Computed values

With r2SCAN, we obtain for Sr2CaPbO4 (Fmm2) a m*_DOS,e of 2.343 mₑ, an electron effective mass in the lightest direction of 0.835 mₑ, a heaviest principal electron mass of 1.804 mₑ, a splitting between the lowest and next conduction bands at the conduction band minimum of 0.10 eV, a valence-band DOS effective mass of 1.084 mₑ and a lowest hole effective mass in any crystal direction of 0.294 mₑ. Calculations on monoclinic OsSbSe (P2_1/c) with r2SCAN yield a m*_DOS,e of 2.30 mₑ, an electron effective mass in the lightest direction of 1.12 mₑ, a heaviest principal electron mass of 3.44 mₑ, a splitting between the lowest and next conduction bands at the conduction band minimum of 0.37 eV, a valence-band DOS effective mass of 4.41 mₑ and a lowest hole effective mass in any crystal direction of 0.62 mₑ. With r2SCAN+D4, we obtain for orthorhombic ScOCl (Pmmn) a m*_DOS,e of 4.25 mₑ, a minimum CB to CB+1 separation ΔE_min around the CBM of 0.08 eV, an electron effective mass in the lightest direction of 0.86 mₑ, a splitting between the lowest and next conduction bands at the conduction band minimum of 0.14 eV, a valence-band DOS effective mass of 4.14 mₑ and a minimum splitting between the top two valence bands near the VBM of 0.00 eV. With r2SCAN+rVV10, we obtain for tetragonal SiS2 (I-42d) a m*_DOS,e of 0.50 mₑ, an electron effective mass in the lightest direction of 0.38 mₑ, a heaviest principal electron mass of 0.58 mₑ, a splitting between the lowest and next conduction bands at the conduction band minimum of 1.27 eV, a valence-band DOS effective mass of 3.08 mₑ and a lowest hole effective mass in any crystal direction of 1.28 mₑ. Calculations on trigonal thallium barium sulfide Tl4Ba3S5 (P-3m1) with r2SCAN+rVV10 yield a m*_DOS,e of 1.90 mₑ, an electron effective mass in the lightest direction of 0.59 mₑ, a heaviest principal electron mass of 2.98 mₑ, a splitting between the lowest and next conduction bands at the conduction band minimum of 0.20 eV, a valence-band DOS effective mass of 0.84 mₑ and a lowest hole effective mass in any crystal direction of 0.59 mₑ. With r2SCAN, we obtain for Ta2Ni3S8 (Pbam) a m*_DOS,e of 1.97 mₑ, an electron effective mass in the lightest direction of 0.31 mₑ, a heaviest principal electron mass of 3.66 mₑ, a splitting between the lowest and next conduction bands at the conduction band minimum of 0.12 eV, a valence-band DOS effective mass of 4.50 mₑ and a lowest hole effective mass in any crystal direction of 2.43 mₑ. With r2SCAN, we obtain for hexagonal calcium manganese arsenide CaMn2As2 (P6_3/mmc) a m*_DOS,e of 2.35 mₑ, an electron effective mass in the lightest direction of 0.84 mₑ, a heaviest principal electron mass of 1.10 mₑ, a splitting between the lowest and next conduction bands at the conduction band minimum of 0.69 eV, a valence-band DOS effective mass of 0.87 mₑ and a lowest hole effective mass in any crystal direction of 0.39 mₑ. Calculations on TlBiMo2O8 (I222) with r2SCAN yield a m*_DOS,e of 4.01 mₑ, an electron effective mass in the lightest direction of 0.41 mₑ, a splitting between the lowest and next conduction bands at the conduction band minimum of 0.53 eV, a valence-band DOS effective mass of 2.06 mₑ, a lowest hole effective mass in any crystal direction of 0.46 mₑ and a VB1–VB2 splitting at the VBM of 0.42 eV. With r2SCAN, we obtain for InSbBr6 (C2) a m*_DOS,e of 1.96 mₑ, an electron effective mass in the lightest direction of 1.01 mₑ, a heaviest principal electron mass of 1.82 mₑ, a splitting between the lowest and next conduction bands at the conduction band minimum of 0.99 eV, a valence-band DOS effective mass of 3.55 mₑ and a lowest hole effective mass in any crystal direction of 1.03 mₑ. With r2SCAN, we obtain for cubic magnesium manganese sulfide MgMn3S4 (Pm-3m) a m*_DOS,e of 3.08 mₑ, an electron effective mass in the lightest direction of 1.68 mₑ, a heaviest principal electron mass of 1.68 mₑ, a splitting between the lowest and next conduction bands at the conduction band minimum of 0.00 eV, a valence-band DOS effective mass of 1.17 mₑ and a lowest hole effective mass in any crystal direction of 0.55 mₑ. Calculations on monoclinic thallium lead hafnium sulfide Tl2PbHfS4 (C2/c) with r2SCAN+rVV10 yield a m*_DOS,e of 0.32 mₑ, an electron effective mass in the lightest direction of 0.24 mₑ, a heaviest principal electron mass of 0.43 mₑ, a splitting between the lowest and next conduction bands at the conduction band minimum of 0.98 eV, a valence-band DOS effective mass of 0.42 mₑ and a lowest hole effective mass in any crystal direction of 0.25 mₑ. Calculations on GeTe (Pnma) with r2SCAN+rVV10 yield a m*_DOS,e of 0.80 mₑ, an electron effective mass in the lightest direction of 0.09 mₑ, a heaviest principal electron mass of 1.59 mₑ, a splitting between the lowest and next conduction bands at the conduction band minimum of 1.92 eV, a valence-band DOS effective mass of 0.50 mₑ and a lowest hole effective mass in any crystal direction of 0.16 mₑ. In experiments on GeTe (R3m), the hole mass is 0.3 m_e (2e+20 carriers per cm³, density-of-states). Calculations on cubic PtSeS (F-43m) with r2SCAN+rVV10 yield a m*_DOS,e of 0.738 mₑ, an electron effective mass in the lightest direction of 0.35 mₑ, a heaviest principal electron mass of 0.349 mₑ, a splitting between the lowest and next conduction bands at the conduction band minimum of 0.07 eV, a valence-band DOS effective mass of 15.179 mₑ and a lowest hole effective mass in any crystal direction of 2.542 mₑ. Calculations on rhombohedral potassium bismuth telluride KBiTe2 (R-3m) with r2SCAN yield a m*_DOS,e of 0.281 mₑ, an electron effective mass in the lightest direction of 0.13 mₑ, a heaviest principal electron mass of 1.56 mₑ, a splitting between the lowest and next conduction bands at the conduction band minimum of 0.80 eV, a valence-band DOS effective mass of 8.651 mₑ and a lowest hole effective mass in any crystal direction of 0.935 mₑ. Calculations on orthorhombic Cu2Ge4SiSe7 (Imm2) with r2SCAN yield a m*_DOS,e of 0.80 mₑ, an electron effective mass in the lightest direction of 0.17 mₑ, a heaviest principal electron mass of 2.33 mₑ, a splitting between the lowest and next conduction bands at the conduction band minimum of 1.30 eV, a valence-band DOS effective mass of 0.97 mₑ and a lowest hole effective mass in any crystal direction of 0.40 mₑ. Calculations on orthorhombic MgTeO4 (Cmmm) with r2SCAN yield a m*_DOS,e of 0.34 mₑ, an electron effective mass in the lightest direction of 0.27 mₑ, a heaviest principal electron mass of 0.51 mₑ, a splitting between the lowest and next conduction bands at the conduction band minimum of 2.63 eV, a valence-band DOS effective mass of 1.65 mₑ and a lowest hole effective mass in any crystal direction of 1.24 mₑ. Calculations on trigonal Ga2PSe (P-3m1) with r2SCAN yield a m*_DOS,e of 0.13 mₑ, an electron effective mass in the lightest direction of 0.11 mₑ, a heaviest principal electron mass of 0.15 mₑ, a splitting between the lowest and next conduction bands at the conduction band minimum of 0.81 eV, a valence-band DOS effective mass of 0.69 mₑ and a lowest hole effective mass in any crystal direction of 0.12 mₑ. Calculations on orthorhombic Al2SiCN2 (Imm2) with r2SCAN yield a m*_DOS,e of 0.55 mₑ, an electron effective mass in the lightest direction of 0.30 mₑ, a heaviest principal electron mass of 0.41 mₑ, a splitting between the lowest and next conduction bands at the conduction band minimum of 3.29 eV, a valence-band DOS effective mass of 1.64 mₑ and a lowest hole effective mass in any crystal direction of 0.28 mₑ. Calculations on hexagonal HgAs2O6 (P6_3/mcm) with r2SCAN yield a m*_DOS,e of 0.22 mₑ, an electron effective mass in the lightest direction of 0.22 mₑ, a heaviest principal electron mass of 0.23 mₑ, a splitting between the lowest and next conduction bands at the conduction band minimum of 2.77 eV, a valence-band DOS effective mass of 13.47 mₑ and a lowest hole effective mass in any crystal direction of 0.84 mₑ. Calculations on orthorhombic CrSI (Pmmn) with r2SCAN+rVV10 yield a m*_DOS,e of 2.60 mₑ, an electron effective mass in the lightest direction of 0.28 mₑ, a heaviest principal electron mass of 24.32 mₑ, a splitting between the lowest and next conduction bands at the conduction band minimum of 0.03 eV, a valence-band DOS effective mass of 1.37 mₑ and a lowest hole effective mass in any crystal direction of 0.75 mₑ. Calculations on triclinic potassium lead oxide K2PbO2 (P-1) with r2SCAN+rVV10 yield a m*_DOS,e of 0.93 mₑ, an electron effective mass in the lightest direction of 0.51 mₑ, a heaviest principal electron mass of 1.53 mₑ, a splitting between the lowest and next conduction bands at the conduction band minimum of 0.87 eV, a valence-band DOS effective mass of 5.13 mₑ and a lowest hole effective mass in any crystal direction of 2.13 mₑ. Calculations on Y4C2SeI2 (P-3m1) with r2SCAN+rVV10 yield a m*_DOS,e of 1.515 mₑ, an electron effective mass in the lightest direction of 0.28 mₑ, a heaviest principal electron mass of 5.928 mₑ, a splitting between the lowest and next conduction bands at the conduction band minimum of 0.59 eV, a valence-band DOS effective mass of 1.187 mₑ and a lowest hole effective mass in any crystal direction of 0.461 mₑ. With r2SCAN+D4, we obtain for rhombohedral IrTe6Cl3 (R-3c) a m*_DOS,e of 1.87 mₑ, a minimum CB to CB+1 separation ΔE_min around the CBM of 0.00 eV, an electron effective mass in the lightest direction of 0.35 mₑ, a heaviest principal electron mass of 1.36 mₑ, a splitting between the lowest and next conduction bands at the conduction band minimum of 0.36 eV and a valence-band DOS effective mass of 1.24 mₑ. With r2SCAN, we obtain for rhombohedral potassium yttrium sulfide KYS2 (R-3m) a m*_DOS,e of 1.48 mₑ, an electron effective mass in the lightest direction of 0.53 mₑ, a heaviest principal electron mass of 0.77 mₑ, a splitting between the lowest and next conduction bands at the conduction band minimum of 2.78 eV, a valence-band DOS effective mass of 1.80 mₑ and a lowest hole effective mass in any crystal direction of 0.65 mₑ.